Simulation summary

Crystal & Space group & Case & Theory & Remark & Result \\
\hline
a vacancy of O at the 180° domain wall on (010) in polar orthorhombic (Pca21) HfO2 & - & with the tetragonal pattern reversed and the polar layers in register, which is locally Pbca, at +1% biaxial strain across the polar axis, charge +2, defect at (0.25, 0.25, 0.25) of the non-polar parent's cell, 4-fold O site, one defect per 53 Å² of wall, wall moving with oxygen crossing the cation plane & PBEsol on r2SCAN+rVV10 geometries & not checked against measurements & domain-wall motion barrier without the defect, for the same wall area 0.836 eV \\
ZnInGaO4 & R3m & Ce on In's site & r2SCAN & this charge state isn't settled & nearest-neighbour Ce–O distance, charge state 0 2.32 Å; off-center displacement of Ce (charge state 0) 0.05 Å \\
amorphous Si3N4 with 4.3 NH2 and 4.3 NH per nm² & - & tetrakis(tert-butoxo)hafnium adsorbed on a full inhibitor layer of butanal (bound by butanal → C4H8O*; 0.9 per nm²), 1.16 nm² cell & transition-state theory on HSE06-D3(BJ)//r2SCAN+rVV10 & not checked against measurements; crowded by its periodic images; one patch of a glass that a learned potential made; the slab has a lower form; with estimated vibrations & Arrhenius Ea for molecular desorption at 250 °C 1.41 eV; decadic logarithm of the molecular desorption rate constant in s⁻¹ at 150 °C 4.0; decadic logarithm of the molecular desorption rate constant in s⁻¹ at 250 °C 7.2; decadic logarithm of the molecular desorption rate constant in s⁻¹ at 350 °C 9.4 \\
ZB gallium arsenide & - & V_Ga, q = -3, without phonon-carrier scattering & r2SCAN + T-matrix and Boltzmann transport & this method missed its lab check on dopants that give free carriers; the defect's scattering is probably a little low; the change in the bonds probably reaches beyond the atoms calculated; a lower structure may have been missed; this charge state may not be the stable one & critical defect density nc for a 10% loss of lattice thermal conductivity (LTC) at 300 K 5.4e+18 cm⁻³; critical defect density nc for a 50% loss of lattice thermal conductivity (LTC) at 300 K 7.3e+19 cm⁻³ \\
α-quartz silica & P3_221 & vacancy–P complex (V(Si)–P(Si)), charge 0, spin 1/2, about C1 symmetry, nucleus: Si with 4 O at 1.61 to 1.62 Å, 3.11 Å from the atom with the most spin & HSE06 & the isotropic part lacks core polarization & A_iso(²⁹Si) 0.06 MHz; silicon-29 dipolar hyperfine coupling constant (A∥ − A_iso)/2 -0.42 MHz \\
rhombohedral lanthanum aluminate & R-3c & Au atom occupying an Al lattice site (Au(Al)) & r2SCAN & this charge state isn't settled & nearest-neighbour Au–O distance, charge state +2 1.97 Å; off-center displacement of Au (charge state +2) 0.00 Å; nearest-neighbour Au–O distance, charge state +1 1.98 Å; off-center displacement of Au (charge state +1) 0.00 Å; nearest-neighbour Au–O distance, charge state 0 2.09 Å; off-center displacement of Au (charge state 0) 0.00 Å \\
free-standing Hf0.5Zr0.5O2 slab (parent phase: antipolar orthorhombic Pbca, orientation: (010), cation layers: 6) & - & Miller indices referred to a 10.0 × 5.2 × 5.1 Å cell, alternating Hf and Zr planes, 2 H2O adsorbed per 51 Å² cell on each surface & PBEsol on r2SCAN+rVV10 geometries & the same calculation in r2SCAN+rVV10 missed its lab check & E_surf (mean of both faces, relative to the crystal and free H2O at 0 K) 0.38 J/m²; ΔE per adsorbed H2O with respect to the clean film (negative when adsorption is favored) -2.088 eV \\
porous organosilicate glass (SiCOH) with two methyl groups to three Si (modelled as Si27C18O45H54) & - & one H2O molecule, at one cell's lowest site, centred 2.77 Å from the nearest atom of the undisturbed glass, closest contact H to O 2.15 Å, at rest & r2SCAN+rVV10 & the glass is a bond-switching model & highest harmonic frequency of the guest (host atoms fixed) 3820 1/cm; 2nd highest harmonic vibrational wavenumber of the guest in the rigid glass 3720 1/cm; ω_harm of the guest (3rd highest mode, fixed host) 1630 1/cm; 4th largest harmonic wavenumber of the guest species with the host immobilized 420 1/cm; 5th largest harmonic wavenumber of the guest species with the host immobilized 340 1/cm; 6th largest harmonic wavenumber of the guest species with the host immobilized 280 1/cm \\
β-Ga2O3 & C2/m & interstitial N, charge -1, on the O site with 3 Ga at 1.84 to 1.94 Å, atom: Ga with 5 O at 1.95 to 2.10 Å and 1 N at 1.99 Å, 2.0 Å from the defect & r2SCAN ΔSCF & such values missed their lab check, which had only other elements & Ga 2p binding energy shift with respect to the corresponding site in the pristine bulk -0.49 eV; Ga 2p core-level shift with respect to the site-averaged pristine bulk value -0.54 eV; Ga 2p BE shift due to initial-state effects, relative to the same lattice site in the pristine bulk -0.35 eV; final-state term of the Ga 2p CLS (referenced to the equivalent site in the defect-free bulk) -0.14 eV \\
the reaction Ta(NH2)Cl2* → TaCl2* + NH2* on N-terminated ε-TaN(10-11) & - & - & optB88-vdW//rev-vdW-DF2 & the same calculation in rev-vdW-DF2 missed its lab check & Ea from the adsorbed reactant 0.67 eV \\
butanal adsorbed on Ru(0001), with a full layer of H in fcc hollows & - & coverage 0.99 × 10¹⁴ cm⁻², molecular state & vdW-DF2 & not checked against measurements; at best metastable, as a reacted form is lower in r2SCAN+rVV10 & Ead (negative values indicate attraction to the surface) -0.41 eV \\
amorphous HfO2 on single-layer WS2 & - & Hf atom (bonded to 6 O at 1.93 to 2.26 Å; 6.6 Å into the amorphous HfO2 from the interface) in a stack & r2SCAN ΔSCF on HSE06+D3(BJ) geometries & atoms' shifts narrowly missed their lab check; one small model of the interface; the frozen core made Hf's shifts 21% too large in test molecules & Hf 4f XPS peak shift towards higher binding energy from the average position inside the amorphous HfO2 0.08 eV \\